Simulation summary

crystal	space group	case	functional	remark	result
LaCuP2	I-4m2	-	DFT (LDA)	-	average DOS within approximately ±0.2 eV of the Fermi level 0.216 states/eV per atom; ⟨v$_F$⟩ 5.062 10⁵ m/s
Ca2Au	Cmce	+1% uniaxial strain along [100]	DFT-HSE06	-	average DOS within approximately ±0.2 eV of the Fermi level 0.606 states/eV per atom
Ir$_3$Ga intermetallic	P4/mmm, #123	-	v2-sregTM	-	average DOS within approximately ±0.2 eV of the Fermi level 0.823 states/eV per atom; ⟨v$_F$⟩ 4.415 10⁵ m/s
SrAu$_2$ intermetallic	Fd$\bar{3}$m, #227	-	DFT-HSE06	-	average DOS within approximately ±0.2 eV of the Fermi level 0.540 states/eV per atom
Mg2Sc6N	Fm-3m	-	r2SCAN+rVV10	doubtful: the average over energy may be far from the value at the Fermi level itself, and can even change the other way	average DOS within approximately ±0.2 eV of the Fermi level 0.794 states/eV per atom
ZrMoIr$_6$ intermetallic	P4/mmm, #123	-	DFT-PBEsol	-	average DOS within approximately ±0.2 eV of the Fermi level 0.419 states/eV per atom; Hill shear modulus 211.0 GPa; Hill-averaged Young's modulus 521.9 GPa; elastic constant C$_{11}$ 621.7 GPa; elastic constant C$_{12}$ 133.2 GPa; elastic constant C$_{13}$ 226.6 GPa
AgZrZnSn	Pmmm	-	DFT (LDA)	-	average DOS within approximately ±0.2 eV of the Fermi level 0.349 states/eV per atom; ⟨v$_F$⟩ 6.341 10⁵ m/s
La$_3$CoSn intermetallic	Pm$\bar{3}$m, #221	-	optB86b-vdW+U	-	average DOS within approximately ±0.2 eV of the Fermi level 0.781 states/eV per atom
Rh3Al	Pm-3m	-	DFT-PBEsol	-	average DOS within approximately ±0.2 eV of the Fermi level 0.957 states/eV per atom; ⟨v$_F$⟩ 3.269 10⁵ m/s; ħω_p (directional average) 5.326 eV; mean ρ$_0$ × λ over crystal directions 7.221 10⁻¹⁶ Ω m²
PtIn intermetallic	P6$_3$/mmc, #194	-	DFT-r2SCAN	-	average DOS within approximately ±0.2 eV of the Fermi level 0.313 states/eV per atom; ⟨v$_F$⟩ 9.177 10⁵ m/s; ħω_p (directional average) 6.729 eV; Drude plasma frequency for light polarized in the basal plane 7.370 eV; Drude plasma energy ħω_p along the c axis 5.218 eV; mean ρ$_0$ × λ over crystal directions 12.54 10⁻¹⁶ Ω m²
CaCrMnP$_2$ (calcium chromium manganese phosphide)	I$\bar{4}$m2, #119	ε$_{biax}$ = -1.5% in the (100) plane	BLYP	-	average DOS within approximately ±0.2 eV of the Fermi level 0.566 states/eV per atom; spin polarization near the Fermi level 1.23 %; max. atomic spin moment m$_s$ 1.611 Bohr magnetons
InScB$_2$Sb$_4$	I$\bar{4}$2m, #121	-	BEEF-vdW	-	average DOS within approximately ±0.2 eV of the Fermi level 0.185 states/eV per atom